crystal & space group & system & method & remark & frequency of the lowest Γ-point optical mode (negative values denote imaginary frequencies) [cm⁻¹] \\
\hline
CuPt-ordered InGaP2 & R3m & +1% biaxial strain in the (0001) plane & DFT (PBE) & - & 65.15 \\
Cd$_{2}$SeTe & P4/mmm, tetragonal & - & MACE-MPA-0 (machine-learned potential) & - & -32.25 \\
NiSiV & F$\bar{4}$3m, cubic & - & DFT (PBE) & - & 268.4 \\
HfN$_{4}$V$_{3}$ & R$\bar{3}$m, rhombohedral & - & GFN1-xTB (tight binding) & doubtful: it relaxed to a cell whose proportions differ from the given one's by over 8% & 84.70 \\
AlPS$_{4}$ & P$\bar{4}$2c, tetragonal & +3% equibiaxial strain in (001) & PBE+D3(BJ) & - & 71.79 \\
HgMg$_{3}$S$_{2}$Se$_{2}$ & Cmm2, orthorhombic & - & AM05 & - & 39.66 \\
tetragonal FeZr$_{2}$ & - & +1.5% uniaxial deformation along [100], cell otherwise fixed & DFT (PBEsol) & - & 68.03 \\
AlAsGaSb & Pmm2, orthorhombic & - & PET-OMat-S (machine-learned potential) & - & 68.46 \\
HgMgS$_{6}$Zn$_{4}$ & R3m, rhombohedral & - & PET-OMat-S (machine-learned potential) & - & 28.45 \\
Cr$_{3}$Pb & Pm$\bar{3}$n, cubic & - & r2SCAN meta-GGA & doubtful & 50.48 \\
CaCo$_{10}$Mn & P6/mmm, hexagonal & - & PET-OMat-S (machine-learned potential) & - & 48.11 \\
HfMoC & P3m1 & - & PET-OMat-S (machine-learned potential) & - & 135.4 \\
hcp Co & P63/mmc & +3.6% biaxial strain in the (0001) plane & DFT (PBEsol) & - & 154.9 \\
Na2TeCl3Br3 & R3m & - & PET-OMAD-S+D3(BJ) (machine-learned potential) & - & -64.06 \\
CdHgSSe & P3m1, trigonal & +1% equibiaxial strain in (0001) & DFT-LDA & - & 28.36 \\
HfS2 & - & sheet & PET-OMat-S+D3(BJ) (machine-learned potential) & - & 128.0 \\
Sc2InAlN4 & P4/mmm & - & PET-OMat-S+D3(BJ) (machine-learned potential) & - & -73.18 \\
WS2 & P63/mmc & -1% biaxial strain in the (0001) plane & PET-OMat-S+D3(BJ) (machine-learned potential) & - & 22.65 \\
Hg$_{3}$MgO$_{4}$ & Pm, monoclinic & - & SevenNet-l3i5 (machine-learned potential) & - & 23.97 \\
BInN$_{2}$ & P$\bar{6}$m2, hexagonal & - & DFT-LDA & - & -304.3 \\
Ga4PAs2Sb & Pm & on the lattice of In4PAs2Sb & PET-MAD-S 1.6 (machine-learned potential) & - & 69.33 \\
cubic AlLaO$_{3}$ & - & ε_[111] = -3%, uniaxial & DFT (PBEsol) & - & 145.8 \\
CdHgSeTe & R3m & - & DFT (PBE) & - & 25.66 \\
AgIn$_{2}$Li & F$\bar{4}$3m, cubic & - & PET-MAD-S 1.6 (machine-learned potential) & - & 59.75 \\